Calculated properties

When Ni2GaAl3O8 (C2221) is calculated with r2SCAN, the shear strain γ at the maximum of the stress–strain curve is 22 % and the (001)[100] ideal shear strength is 28.9 GPa. When Hf3CdB4 (R-3m) is calculated with r2SCAN, the shear strain γ at the maximum of the stress–strain curve is 9 % and the (001)[100] ideal shear strength is 5.1 GPa.